Simulation summary

With r²SCAN on r²SCAN+rVV10 geometries, we obtain for a surface W atom (bonded to H and 10 W, and to Ge of the adsorbate; level with the adsorbate-free surface's top heavy atom; one of 3 alike) beside reacted GeH4 (split into GeH (on W) and 3 × H (on W)) on clean W(110) surface (coverage 0.88 per nm²) (remark: other products may be lower) a ground-state Bader charge of W of 0.16 e, a q_Bader(W) with the core hole (hole charge included) of -0.45 e and a range of initial-state W 4f7/2 core-level shifts among like atoms (max − min) of 0.13 eV.